Relaxed structures from a DFT study of an O vacancy near the interface of nitrided SiO2 on Si0.75Ge0.25(110) strained to Si

They can include metastable forms and reference structures, such as a clean host or a free molecule. Learned potentials proposed many of the starting structures, and made any amorphous part.

A periodic cell (Ge24H4N8O67Si131), relaxed in r2SCAN:
234
Lattice="10.8886 0 0 0 11.5491 0 -0.7137 -0.4219 31.6983" pbc="T T T"
Si 1.359 7.785 0.49
Si 2.51 5.634 0.653
Si 7.765 1.785 0.84
Si 2.825 9.557 0.844
Si 7.963 5.522 0.915
Si 6.69 7.501 0.893
Si 6.544 11.357 0.892
Si 7.961 9.467 0.997
Si 1.243 11.356 0.979
Si 2.354 1.887 1.072
Si 6.511 3.705 1.112
Si 1.061 3.843 1.084
Ge 10.799 7.613 2.599
Si 9.315 1.785 2.706
Si 3.772 5.72 2.727
Si 9.318 5.699 2.824
Si 3.797 1.747 2.93
Si 10.599 3.759 2.947
Ge 5.306 7.535 2.853
Si 3.964 9.505 2.869
Si 9.343 9.518 2.882
Si 5.238 11.431 2.861
Si 10.719 11.42 2.881
Ge 5.108 3.749 2.979
Si 7.955 1.807 4.678
Si 2.501 5.676 4.72
Si 1.137 7.572 4.717
Si 1.147 3.756 4.804
Si 6.627 3.753 4.825
Si 7.991 5.683 4.787
Ge 2.529 9.497 4.789
Ge 7.976 9.501 4.841
Si 6.593 11.457 4.785
Ge 2.477 1.785 4.887
Si 6.605 7.552 4.851
Si 1.099 11.409 4.85
Ge 9.289 1.785 6.693
Si 3.891 5.655 6.665
Si 9.332 5.693 6.722
Si 10.694 7.597 6.697
Ge 3.917 1.811 6.842
Si 5.293 3.761 6.761
Ge 10.71 3.756 6.776
Si 5.243 7.579 6.763
Si 3.905 9.506 6.764
Si 9.322 9.492 6.812
Si 5.289 11.407 6.766
Si 10.67 11.393 6.773
Si 7.955 1.793 8.695
Si 1.168 3.706 8.745
Si 6.607 3.712 8.698
Ge 2.536 5.658 8.655
Ge 7.969 5.667 8.686
Si 1.152 7.605 8.653
Si 6.578 7.604 8.717
Si 2.554 9.483 8.698
Si 7.974 9.498 8.744
Ge 1.161 11.424 8.728
Si 6.62 11.415 8.719
Si 2.535 1.819 8.792
Si 9.317 1.786 10.636
Si 3.895 5.685 10.62
Si -0.155 7.625 10.636
Si -0.205 -0.126 10.694
Ge 5.242 -0.137 10.704
Si 3.85 1.8 10.735
Si -0.172 3.678 10.669
Ge 5.247 3.729 10.663
Ge 9.381 5.658 10.676
Si 5.251 7.587 10.662
Si 3.859 9.467 10.665
Si 9.334 9.505 10.675
Si 1.184 -0.134 12.608
Si 7.961 1.783 12.569
Si 1.161 3.678 12.607
Si 6.612 3.682 12.618
Ge 2.505 5.662 12.559
Si 1.137 7.623 12.611
Si 6.57 7.59 12.612
Si 2.546 9.506 12.62
Si 6.598 -0.105 12.7
Si 2.544 1.773 12.699
Ge 7.959 5.652 12.663
Ge 7.984 9.503 12.665
Ge 9.297 1.787 14.544
Si -0.21 3.724 14.508
Si 5.252 3.65 14.525
Ge 3.949 5.64 14.525
Ge -0.149 -0.158 14.591
Si 9.361 5.651 14.602
Si -0.202 7.587 14.564
Si 5.278 7.632 14.563
Si 3.917 9.546 14.555
Si 5.31 -0.13 14.706
Si 3.881 1.749 14.679
Si 9.332 9.487 14.653
Si 1.141 3.696 16.399
Si 2.514 5.58 16.406
Ge 1.296 7.605 16.434
Si 6.546 3.671 16.453
Ge 7.92 5.623 16.53
Si 6.684 7.652 16.457
Si 2.605 9.585 16.495
Si 1.132 -0.14 16.611
Si 2.478 1.792 16.617
Ge 7.947 1.766 16.582
Si 8.09 9.514 16.663
Si 6.59 -0.21 16.764
Si 3.929 5.633 18.222
Si -0.139 3.76 18.334
Si 9.441 5.683 18.341
Si 5.235 7.554 18.25
Si 5.219 3.71 18.363
Si -0.005 7.489 18.386
Si 9.369 1.856 18.493
Si 3.819 9.373 18.504
Si -0.212 -0.082 18.599
Si 3.794 1.77 18.597
Si 9.501 9.373 18.619
Si 5.106 -0.13 18.721
O 0.98 3.946 19.552
O 6.323 4.017 19.581
H 8.502 1.929 19.704
O 3.199 5.841 19.686
O 5.968 7.445 19.719
O 2.744 8.879 19.669
O 0.778 0.218 19.888
O 9.047 5.923 19.951
N 0.647 7.074 19.998
O 8.613 8.993 19.962
O 5.62 0.309 20.293
N 3.212 1.424 20.265
Si 1.838 8.062 20.761
Si 1.693 1.047 20.929
Si 10.279 6.324 20.972
Si 1.056 3.9 21.178
Si 6.003 4.062 21.177
Si 4.653 1.247 21.295
Si 3.436 5.686 21.284
Si 5.902 7.16 21.304
O 4.997 2.838 21.448
Si 8.554 8.461 21.5
O 0.894 2.331 21.554
N 5.179 5.568 21.589
O 1.094 9.257 21.582
O 2.518 4.415 21.702
N -0.226 4.867 21.827
O 7.402 7.369 21.799
O 7.372 3.636 21.949
N 2.787 7.161 21.939
O 9.834 7.56 21.933
O 5.089 8.329 22.097
O 2.05 0.114 22.201
O 8.384 9.803 22.355
O 8.273 0.954 22.496
Si 1.647 10.211 22.754
Si 7.814 2.453 22.999
Si 3.764 8.134 23.015
O 3.001 9.526 23.329
Si 8 11.065 23.258
Si 10.007 4.509 23.395
Si 5.406 0.792 23.625
O 9.175 3.108 23.62
O 6.414 11.046 23.633
O 0.503 10.413 23.842
O 6.449 2.087 23.871
O 8.988 5.675 23.861
O 0.48 4.497 24.288
O 4.213 7.578 24.467
O 8.906 10.912 24.593
O 6.744 6.872 24.692
O 4.324 0.61 24.858
Si -0.463 10.658 25.09
Si 8.143 6.178 25.151
Si 5.341 7.01 25.484
Si 0.918 5.254 25.64
O 0.756 6.887 25.574
O -0.012 0.449 25.889
O 4.851 5.553 25.915
O 9.01 7.322 25.889
H 7.847 5.054 26.046
O 2.396 4.739 26.051
O -0.297 9.36 26.055
Si 4.116 -0.075 26.33
Si -0.407 7.768 26.348
O 5.016 10.152 26.402
O -0.234 4.823 26.698
Si 3.834 4.739 26.831
O 2.611 11.014 26.799
O 5.569 7.781 26.9
O 4.62 3.334 27.017
Si -0.43 0.841 27.402
O 4.665 0.862 27.517
O 8.977 0.204 27.598
Si 5.639 9.242 27.579
O -0.431 2.42 27.668
O 7.163 9.728 27.811
O -0.274 7.489 27.936
Si -0.161 3.962 28.047
Si 4.8 2.285 28.237
O 3.607 5.358 28.317
Si 1.923 10.743 28.262
O 0.649 0.169 28.413
Si 8.223 10.688 28.549
O 1.512 9.207 28.567
O 1.308 4.171 28.663
O 4.822 9.289 29.008
O 6.146 2.206 29.13
O 9.665 4.569 29.104
Si 0.709 7.906 29.144
O 3.612 2.675 29.249
O 9.362 9.75 29.207
Si 2.336 5.235 29.325
O 1.763 6.728 29.438
O 2.985 11.096 29.454
O 7.462 -0.012 29.692
O 8.537 2.444 29.907
Si 7.235 1.53 30.149
Si 4.005 10.059 30.2
Si 9.134 3.841 30.444
H 2.666 0.983 30.699
N -0.085 8.057 30.681
Si 9.686 9.365 30.74
Si 3.43 3.089 30.804
N 2.652 4.644 30.904
O 8.113 4.827 31.216
O 3.119 9.118 31.196
O 4.976 10.925 31.159
N 2.618 1.729 31.387
O -0.541 3.413 31.4
H 5.071 7.116 31.407
O 8.298 8.948 31.431
O -0.563 10.686 31.448
O 4.885 3.332 31.45

A periodic cell (Ge24H4N8O67Si131, charge +2), relaxed in HSE06:
234
Lattice="10.8886 0 0 0 11.5491 0 -0.7137 -0.4219 31.6983" pbc="T T T"
Si 1.333 7.8 0.517
Si 2.506 5.678 0.703
Si 7.752 1.792 0.894
Si 7.956 5.532 0.929
Si 6.689 7.509 0.909
Si 2.797 9.564 0.894
Si 6.545 11.355 0.944
Si 7.96 9.469 1.028
Si 1.234 11.374 1.011
Si 2.327 1.915 1.095
Si 1.061 3.888 1.12
Si 6.507 3.722 1.171
Ge 10.785 7.618 2.618
Si 9.306 1.794 2.736
Si 3.775 5.739 2.753
Si 9.304 5.709 2.836
Si 3.782 1.757 2.938
Ge 5.307 7.547 2.869
Si 3.952 9.505 2.9
Si 9.339 9.522 2.904
Si 5.214 11.438 2.884
Si 10.703 11.428 2.9
Ge 5.092 3.757 3.026
Si 10.578 3.772 2.961
Si 7.933 1.81 4.691
Si 2.488 5.679 4.728
Si 1.125 7.57 4.727
Si 1.136 3.763 4.805
Si 7.973 5.687 4.791
Ge 2.508 9.498 4.805
Ge 7.958 9.505 4.849
Si 6.577 11.46 4.793
Ge 2.456 1.787 4.885
Si 6.618 3.758 4.855
Si 6.594 7.555 4.865
Si 1.083 11.41 4.859
Ge 9.27 1.781 6.693
Si 3.878 5.651 6.664
Si 9.315 5.692 6.716
Si 10.672 7.593 6.694
Ge 3.904 1.808 6.827
Si 5.275 3.76 6.776
Ge 10.686 3.754 6.766
Si 5.221 7.576 6.763
Si 3.89 9.502 6.768
Si 9.306 9.487 6.811
Si 5.269 11.402 6.762
Si 10.645 11.388 6.769
Ge 2.509 5.647 8.64
Si 1.131 7.595 8.641
Si 7.932 1.784 8.687
Si 1.145 3.698 8.727
Si 6.589 3.703 8.707
Ge 7.943 5.661 8.671
Si 6.555 7.597 8.707
Si 2.527 9.473 8.686
Si 7.952 9.486 8.731
Ge 1.141 11.415 8.711
Si 6.606 11.404 8.7
Si 2.508 1.812 8.755
Si 9.294 1.774 10.617
Si -0.2 3.664 10.641
Si 3.869 5.67 10.6
Si -0.177 7.611 10.617
Si 5.214 7.571 10.636
Si 3.831 9.449 10.641
Si -0.235 -0.141 10.666
Si 3.825 1.785 10.678
Ge 5.219 3.715 10.666
Ge 9.358 5.646 10.652
Si 9.314 9.487 10.652
Ge 5.209 11.395 10.664
Si 7.928 1.764 12.537
Ge 2.477 5.643 12.535
Si 1.16 -0.159 12.564
Si 6.573 -0.126 12.643
Si 2.511 1.758 12.613
Si 1.132 3.663 12.569
Si 6.584 3.662 12.626
Ge 7.917 5.64 12.627
Si 1.111 7.605 12.589
Si 6.524 7.566 12.579
Si 2.516 9.483 12.589
Ge 7.938 9.469 12.62
Si -0.268 3.719 14.444
Ge 9.274 1.759 14.499
Ge 3.929 5.62 14.501
Si -0.235 7.563 14.533
Si 5.252 7.613 14.539
Si 3.892 9.52 14.512
Ge -0.219 11.326 14.51
Si 5.279 -0.156 14.624
Si 3.863 1.725 14.553
Si 5.239 3.634 14.553
Si 9.318 5.641 14.557
Si 9.267 9.437 14.609
Si 2.284 1.722 16.306
Si 1.066 3.694 16.328
Si 2.479 5.542 16.368
Ge 1.269 7.579 16.404
Si 6.654 7.636 16.436
Ge 7.945 1.728 16.548
Si 6.588 3.661 16.487
Ge 7.925 5.636 16.519
Si 2.594 9.542 16.457
Si 1.044 11.311 16.519
Si 8.061 9.493 16.642
Si 6.562 11.318 16.659
Si 3.606 1.669 18.158
Si 5.009 3.561 18.186
Si 3.876 5.595 18.201
Si 5.225 7.475 18.236
Si -0.166 3.752 18.289
Si 9.465 5.7 18.317
Si 0.002 7.513 18.383
Si 5.019 -0.169 18.513
Si -0.213 -0.099 18.547
Si 9.363 1.834 18.459
Si 3.801 9.305 18.474
Si 9.467 9.368 18.609
O 0.926 3.963 19.528
H 8.505 1.912 19.679
O 3.201 5.82 19.684
O 5.938 7.221 19.703
O 2.756 8.891 19.688
O 0.858 0.212 19.778
N 3.129 1.742 19.903
O 5.535 3.199 19.909
O 9.087 5.902 19.941
N 0.654 7.122 20.009
O 8.583 8.992 19.969
O 5.526 0.453 20.061
Si 4.696 1.76 20.53
Si 1.775 1.096 20.758
Si 1.845 8.097 20.782
Si 10.3 6.342 20.96
Si 1.04 3.878 21.139
Si 3.373 5.674 21.277
Si 5.924 6.997 21.288
O 0.935 2.293 21.491
Si 5.729 3.817 21.515
Si 8.504 8.402 21.476
N 5.117 5.413 21.629
O 1.16 9.301 21.647
O 2.509 4.372 21.676
O 7.428 7.223 21.749
N -0.186 4.893 21.825
O 2.369 0.128 21.915
N 2.795 7.157 21.945
O 9.824 7.574 21.927
O 4.907 2.433 22.022
O 7.231 3.509 22.026
O 5.152 8.179 22.075
O 8.171 9.724 22.353
O 8.215 0.92 22.502
Si 1.878 10.327 22.663
Si 7.95 2.437 23.033
Si 3.828 8.101 23.004
O 3.193 9.571 23.234
Si 8.123 11.014 23.267
Si 10.094 4.549 23.4
O 9.329 3.087 23.494
O 0.865 10.747 23.822
O 8.981 5.599 23.897
O 6.6 11.118 23.964
O 6.782 2.187 24.246
O 0.546 4.517 24.295
O 9.197 10.877 24.43
Si 5.904 0.888 24.463
O 4.263 7.567 24.465
O 6.791 6.873 24.761
Si -0.186 10.722 25.031
O 4.526 0.796 25.2
Si 8.227 6.238 25.195
Si 5.367 7.005 25.522
O 0.889 6.849 25.607
Si 0.992 5.218 25.68
O 9.156 7.438 25.734
O 0.055 0.479 25.941
O -0.011 9.358 25.876
O 4.87 5.55 25.953
O 2.453 4.649 26.07
H 7.988 5.199 26.201
Si -0.265 7.806 26.284
O 5.015 10.204 26.527
Si 4.141 -0.024 26.639
O -0.191 4.807 26.702
Si 3.869 4.723 26.885
O 5.554 7.809 26.919
O 2.616 11.126 26.945
O 4.697 3.335 27.094
Si -0.442 0.844 27.441
O 8.97 0.171 27.559
O -0.466 2.423 27.674
Si 5.638 9.228 27.673
O 4.762 0.885 27.782
O -0.266 7.585 27.881
O 7.157 9.722 27.871
Si -0.169 3.959 28.068
O 3.588 5.362 28.34
Si 4.872 2.374 28.395
Si 1.886 10.776 28.392
O 0.606 0.189 28.49
O 1.502 9.234 28.615
Si 8.221 10.707 28.584
O 1.295 4.157 28.693
O 9.632 4.572 29.086
O 4.795 9.279 29.069
Si 0.68 7.922 29.153
O 9.36 9.785 29.242
O 6.224 2.352 29.255
O 3.636 2.76 29.322
Si 2.311 5.239 29.352
O 1.715 6.724 29.397
O 2.967 11.101 29.557
O 7.453 0.055 29.672
O 8.63 2.424 30.004
Si 7.292 1.57 30.234
Si 3.994 10.048 30.283
Si 9.15 3.879 30.469
H 2.679 1.025 30.738
N -0.108 8.056 30.688
Si 9.678 9.377 30.774
Si 3.405 3.145 30.881
N 2.629 4.695 30.94
O 8.085 4.83 31.217
O 4.987 10.909 31.204
O 3.106 9.107 31.256
N 2.58 1.778 31.409
O -0.491 3.558 31.41
H 5.078 7.132 31.418
O 8.284 8.974 31.449
O 4.848 3.372 31.537
O -0.556 10.686 31.472

A periodic cell (Ge24H4N8O67Si131, charge +1, net moment 1 μB), relaxed in HSE06:
234
Lattice="10.8886 0 0 0 11.5491 0 -0.7137 -0.4219 31.6983" pbc="T T T"
Si 1.342 7.784 0.506
Si 2.521 5.662 0.688
Si 7.757 1.778 0.889
Si 7.957 5.519 0.93
Si 6.69 7.498 0.915
Si 2.8 9.55 0.9
Si 6.553 11.341 0.949
Si 7.966 9.453 1.035
Si 1.236 11.36 1.004
Si 2.33 1.902 1.079
Si 1.068 3.88 1.113
Si 6.512 3.705 1.171
Ge 10.793 7.608 2.613
Si 9.308 1.786 2.731
Si 3.777 5.731 2.748
Si 9.31 5.701 2.834
Si 3.781 1.748 2.931
Ge 5.306 7.54 2.872
Si 3.951 9.499 2.907
Si 9.346 9.512 2.908
Si 5.216 11.43 2.886
Si 10.707 11.422 2.896
Ge 5.093 3.749 3.023
Si 10.585 3.763 2.957
Si 7.937 1.807 4.688
Si 2.49 5.675 4.725
Si 1.125 7.565 4.727
Si 1.137 3.758 4.804
Si 7.976 5.682 4.789
Ge 2.507 9.494 4.81
Ge 7.961 9.501 4.85
Si 6.578 11.457 4.795
Ge 2.458 1.783 4.881
Si 6.619 3.753 4.852
Si 6.596 7.551 4.865
Si 1.082 11.407 4.858
Ge 9.269 1.782 6.692
Si 3.878 5.651 6.662
Si 9.314 5.692 6.715
Si 10.673 7.593 6.694
Ge 3.904 1.809 6.824
Si 5.276 3.76 6.773
Ge 10.687 3.754 6.765
Si 5.222 7.576 6.762
Si 3.89 9.502 6.77
Si 9.306 9.487 6.813
Si 5.271 11.402 6.763
Si 10.644 11.389 6.768
Ge 2.509 5.652 8.638
Si 1.129 7.6 8.643
Si 7.931 1.789 8.687
Si 1.143 3.702 8.727
Si 6.588 3.708 8.706
Ge 7.943 5.665 8.671
Si 6.554 7.601 8.707
Si 2.526 9.477 8.688
Si 7.951 9.491 8.733
Ge 1.139 11.419 8.71
Si 6.604 11.409 8.703
Si 2.507 1.817 8.752
Si 9.292 1.783 10.618
Si -0.202 3.673 10.642
Si 3.865 5.679 10.6
Si -0.178 7.62 10.62
Si 5.211 7.58 10.635
Si 3.828 9.458 10.643
Si -0.237 -0.132 10.665
Si 3.822 1.795 10.676
Ge 5.217 3.724 10.664
Ge 9.356 5.655 10.655
Si 9.312 9.496 10.656
Ge 5.208 11.404 10.667
Si 7.926 1.778 12.538
Ge 2.474 5.657 12.536
Si 1.156 -0.146 12.564
Si 6.57 -0.113 12.648
Si 2.509 1.771 12.611
Si 1.129 3.677 12.571
Si 6.581 3.675 12.622
Ge 7.915 5.654 12.63
Si 1.107 7.619 12.594
Si 6.521 7.579 12.576
Si 2.514 9.496 12.59
Ge 7.935 9.482 12.625
Si -0.273 3.738 14.447
Ge 9.269 1.776 14.501
Si 5.237 3.652 14.548
Ge 3.925 5.637 14.5
Si -0.236 7.581 14.541
Si 5.248 7.631 14.535
Si 3.887 9.538 14.515
Ge -0.224 11.342 14.508
Si 5.277 -0.139 14.63
Si 3.859 1.742 14.55
Si 9.314 5.661 14.56
Si 9.262 9.453 14.617
Si 2.275 1.742 16.297
Si 1.061 3.716 16.33
Si 2.478 5.564 16.369
Ge 1.265 7.599 16.416
Si 6.65 7.661 16.429
Si 1.036 -0.218 16.515
Ge 7.939 1.75 16.548
Si 6.584 3.686 16.478
Ge 7.923 5.66 16.523
Si 2.589 9.564 16.459
Si 6.556 -0.211 16.67
Si 8.06 9.515 16.654
Si 3.599 1.698 18.14
Si 5.013 3.584 18.181
Si 3.882 5.62 18.195
Si 5.221 7.509 18.229
Si -0.172 3.773 18.294
Si 9.465 5.725 18.323
Si 0.006 7.533 18.404
Si -0.224 -0.077 18.545
Si 5.007 -0.132 18.525
Si 9.354 1.856 18.46
Si 3.793 9.336 18.48
Si 9.467 9.387 18.631
O 0.914 3.993 19.528
H 8.492 1.931 19.675
O 3.196 5.849 19.668
O 5.962 7.271 19.679
O 2.736 8.913 19.674
O 0.852 0.242 19.76
N 3.111 1.777 19.869
O 5.552 3.23 19.858
O 9.087 5.923 19.94
N 0.651 7.142 20.025
O 8.6 9.016 19.992
O 5.5 0.512 20.055
Si 4.667 1.821 20.531
Si 1.77 1.125 20.744
Si 1.843 8.124 20.797
Si 10.291 6.354 20.98
Si 1.03 3.908 21.145
Si 3.38 5.709 21.265
Si 5.94 7.033 21.267
O 0.937 2.319 21.481
Si 5.74 3.867 21.485
Si 8.512 8.434 21.513
N 5.128 5.463 21.587
O 2.492 4.425 21.666
O 7.442 7.233 21.733
O 1.171 9.331 21.66
N -0.211 4.896 21.831
O 2.372 0.151 21.884
N 2.814 7.192 21.938
O 9.831 7.588 21.942
O 4.788 2.596 21.963
O 7.218 3.48 21.978
O 5.17 8.215 22.049
O 8.18 9.725 22.395
O 8.223 0.882 22.536
Si 1.909 10.361 22.669
Si 3.86 8.134 22.997
Si 7.858 2.389 23.069
O 3.23 9.601 23.211
Si 10.045 4.513 23.4
Si 8.096 11.002 23.361
O 9.249 3.086 23.495
O 8.982 5.614 23.904
O 0.939 10.774 23.857
Si 5.65 0.798 24.063
O 6.661 11.054 24.125
O 6.677 2.123 24.176
O 0.51 4.462 24.287
O 9.268 10.827 24.435
O 4.289 7.588 24.454
O 6.795 6.868 24.776
Si -0.139 10.707 25.043
O 4.48 0.721 25.197
Si 8.234 6.24 25.207
Si 5.367 6.998 25.528
O 0.889 6.799 25.59
Si 0.978 5.167 25.661
O 9.17 7.438 25.748
O 4.832 5.544 25.92
O 0.058 9.329 25.873
O 0.085 0.453 25.977
O 2.435 4.595 26.059
H 8.003 5.204 26.218
Si -0.238 7.785 26.273
Si 4.163 -0.038 26.598
O 4.955 10.129 26.573
O -0.197 4.77 26.701
Si 3.861 4.691 26.859
O 5.561 7.757 26.951
O 2.626 11.126 26.969
O 4.703 3.322 27.09
Si -0.428 0.812 27.465
O 8.985 0.143 27.584
O -0.46 2.393 27.71
Si 5.624 9.191 27.69
O 4.766 0.842 27.796
O -0.227 7.558 27.874
O 7.144 9.693 27.894
Si -0.174 3.934 28.07
O 3.574 5.345 28.314
Si 4.881 2.335 28.365
Si 1.91 10.769 28.394
O 0.614 0.162 28.528
O 1.523 9.222 28.636
Si 8.214 10.68 28.581
O 1.282 4.149 28.711
O 9.621 4.555 29.083
Si 0.702 7.91 29.15
O 4.811 9.224 29.115
O 9.349 9.748 29.245
O 6.228 2.334 29.252
O 3.655 2.743 29.313
Si 2.317 5.224 29.342
O 1.734 6.713 29.427
O 2.975 11.076 29.587
O 7.466 0.029 29.69
O 8.632 2.407 30.029
Si 7.29 1.549 30.221
Si 4.005 10.023 30.293
Si 9.144 3.869 30.467
H 2.696 1.004 30.735
N -0.099 8.037 30.687
Si 9.681 9.352 30.77
Si 3.42 3.126 30.864
N 2.645 4.677 30.934
O 8.081 4.823 31.219
O 4.991 10.893 31.221
O 3.125 9.086 31.285
N 2.592 1.761 31.402
O -0.495 3.568 31.415
H 5.08 7.121 31.425
O 4.855 3.355 31.541
O 8.298 8.94 31.468
O -0.56 10.663 31.477

A periodic cell (Ge24H4N8O67Si131), relaxed in HSE06:
234
Lattice="10.8886 0 0 0 11.5491 0 -0.7137 -0.4219 31.6983" pbc="T T T"
Si 1.36 7.789 0.501
Si 2.503 5.639 0.663
Si 7.749 1.781 0.851
Si 7.958 5.523 0.921
Si 6.694 7.503 0.907
Si 2.824 9.56 0.857
Si 6.54 11.348 0.908
Si 7.964 9.465 1.019
Si 1.245 11.359 0.997
Si 2.349 1.894 1.071
Si 6.504 3.707 1.126
Si 1.053 3.849 1.09
Ge 10.799 7.613 2.607
Si 9.307 1.785 2.709
Si 3.764 5.724 2.733
Si 9.315 5.7 2.827
Si 3.793 1.75 2.929
Ge 5.304 7.535 2.862
Si 3.962 9.505 2.88
Si 9.347 9.519 2.897
Si 5.231 11.433 2.87
Si 10.715 11.425 2.891
Ge 5.102 3.754 2.995
Si 10.592 3.759 2.952
Si 7.95 1.808 4.679
Si 2.497 5.677 4.724
Si 1.133 7.571 4.724
Si 1.143 3.759 4.805
Si 6.628 3.756 4.833
Si 7.99 5.684 4.789
Ge 2.523 9.498 4.795
Ge 7.971 9.503 4.848
Si 6.588 11.46 4.789
Ge 2.473 1.786 4.887
Si 6.602 7.55 4.859
Si 1.093 11.411 4.856
Ge 9.284 1.785 6.692
Si 3.89 5.655 6.663
Si 9.329 5.696 6.721
Si 10.689 7.599 6.699
Ge 3.916 1.813 6.842
Si 5.292 3.763 6.763
Ge 10.706 3.756 6.777
Si 5.238 7.579 6.766
Si 3.904 9.506 6.766
Si 9.319 9.492 6.817
Si 5.287 11.407 6.768
Si 10.664 11.393 6.776
Si 7.951 1.793 8.693
Si 1.164 3.706 8.745
Si 6.604 3.713 8.698
Ge 2.531 5.659 8.65
Ge 7.965 5.669 8.684
Si 1.148 7.607 8.651
Si 6.573 7.607 8.716
Si 2.552 9.482 8.697
Si 7.97 9.499 8.744
Ge 1.159 11.424 8.727
Si 6.618 11.415 8.718
Si 2.532 1.821 8.79
Si 9.313 1.786 10.629
Si 3.891 5.689 10.615
Si -0.157 7.629 10.631
Si -0.21 -0.125 10.691
Ge 5.235 -0.137 10.7
Si 3.844 1.8 10.732
Si -0.176 3.675 10.666
Ge 5.242 3.729 10.661
Ge 9.38 5.659 10.672
Si 5.247 7.588 10.657
Si 3.854 9.464 10.661
Si 9.331 9.507 10.671
Si 1.181 -0.134 12.599
Si 7.957 1.783 12.558
Si 1.157 3.677 12.601
Si 6.609 3.68 12.613
Ge 2.497 5.664 12.551
Si 1.13 7.627 12.605
Si 6.565 7.59 12.605
Si 2.54 9.506 12.611
Si 6.593 -0.103 12.694
Si 2.539 1.773 12.694
Ge 7.955 5.652 12.658
Ge 7.978 9.505 12.658
Ge 9.292 1.787 14.531
Si 5.248 3.648 14.515
Si -0.213 3.724 14.5
Ge 3.946 5.64 14.513
Si 3.913 9.549 14.541
Ge -0.153 -0.159 14.58
Si 9.358 5.651 14.595
Si -0.209 7.588 14.555
Si 5.272 7.636 14.551
Si 9.326 9.487 14.645
Si 5.305 -0.129 14.696
Si 3.877 1.748 14.669
Si 1.139 3.695 16.388
Si 6.538 3.67 16.443
Si 2.508 5.579 16.391
Ge 1.293 7.607 16.421
Si 6.679 7.655 16.44
Ge 7.913 5.625 16.518
Si 2.602 9.588 16.479
Si 1.131 -0.138 16.598
Si 2.475 1.791 16.601
Ge 7.937 1.764 16.564
Si 8.083 9.516 16.65
Si 6.579 -0.213 16.752
Si 3.922 5.631 18.204
Si 5.226 7.552 18.227
Si 5.206 3.704 18.349
Si -0.147 3.762 18.318
Si 9.443 5.688 18.325
Si -0.008 7.494 18.376
Si 9.364 1.856 18.468
Si 3.812 9.371 18.484
Si -0.214 -0.076 18.58
Si 3.785 1.765 18.583
Si 9.498 9.378 18.6
Si 5.093 -0.132 18.705
O 0.952 3.95 19.547
O 6.303 4.003 19.567
O 2.735 8.879 19.645
H 8.506 1.924 19.682
O 3.194 5.844 19.666
O 5.958 7.439 19.692
O 0.762 0.237 19.872
O 9.055 5.918 19.933
O 8.611 9.004 19.941
N 0.642 7.08 19.985
N 3.204 1.418 20.246
O 5.602 0.305 20.273
Si 1.838 8.066 20.743
Si 1.684 1.053 20.914
Si 10.275 6.33 20.958
Si 1.046 3.909 21.17
Si 5.985 4.053 21.161
Si 4.64 1.241 21.278
Si 3.43 5.692 21.261
Si 5.895 7.155 21.274
O 4.98 2.832 21.434
O 0.899 2.34 21.544
Si 8.543 8.467 21.474
N 5.171 5.566 21.562
O 1.098 9.258 21.567
O 2.506 4.429 21.683
N -0.231 4.879 21.826
O 7.393 7.374 21.766
O 7.351 3.627 21.933
N 2.79 7.167 21.917
O 9.82 7.567 21.909
O 5.087 8.325 22.064
O 2.039 0.118 22.181
O 8.368 9.809 22.326
O 8.267 0.958 22.486
Si 1.65 10.214 22.736
Si 7.801 2.454 22.985
Si 3.769 8.141 22.987
Si 7.998 11.066 23.238
O 3.009 9.533 23.293
Si 9.996 4.515 23.39
Si 5.403 0.789 23.612
O 9.158 3.118 23.599
O 6.416 11.051 23.619
O 0.521 10.407 23.837
O 6.441 2.085 23.856
O 8.978 5.676 23.864
O 0.462 4.492 24.29
O 4.226 7.606 24.442
O 8.916 10.902 24.561
O 6.739 6.865 24.71
O 4.328 0.6 24.849
Si -0.461 10.64 25.072
Si 8.133 6.162 25.16
Si 5.329 7.031 25.478
Si 0.904 5.229 25.649
O 0.747 6.86 25.597
O -0.019 0.423 25.886
O 4.801 5.591 25.91
O 9.003 7.289 25.913
H 7.833 5.025 26.038
O -0.309 9.333 26.023
O 2.379 4.708 26.06
Si 4.121 -0.06 26.332
Si -0.415 7.751 26.354
O 5.061 10.202 26.441
O -0.243 4.788 26.704
Si 3.815 4.76 26.839
O 2.631 10.986 26.8
O 5.55 7.807 26.89
O 4.651 3.389 27.044
Si -0.425 0.817 27.401
O 4.616 0.919 27.501
O 8.986 0.18 27.605
Si 5.646 9.25 27.598
O -0.427 2.393 27.68
O 7.174 9.705 27.849
O -0.282 7.503 27.946
Si -0.171 3.937 28.056
Si 4.796 2.318 28.245
O 3.568 5.383 28.316
Si 1.938 10.727 28.261
O 0.666 0.151 28.399
O 1.519 9.197 28.577
Si 8.229 10.681 28.569
O 1.288 4.166 28.684
O 4.823 9.281 29.022
O 6.135 2.196 29.14
O 9.646 4.546 29.1
Si 0.698 7.91 29.157
O 9.366 9.756 29.238
O 3.614 2.712 29.258
Si 2.314 5.235 29.337
O 1.73 6.72 29.463
O 2.993 11.085 29.457
O 7.466 -0.005 29.696
O 8.519 2.448 29.939
Si 7.223 1.528 30.161
Si 4.005 10.05 30.212
Si 9.12 3.846 30.453
H 2.654 0.995 30.692
N -0.086 8.062 30.699
Si 3.421 3.102 30.815
Si 9.687 9.368 30.767
N 2.644 4.653 30.916
O 8.103 4.838 31.22
O 3.113 9.123 31.211
O 4.979 10.904 31.175
N 2.603 1.738 31.381
O -0.555 3.435 31.413
H 5.082 7.127 31.417
O 4.87 3.332 31.473
O 8.302 8.95 31.457
O -0.562 10.685 31.474
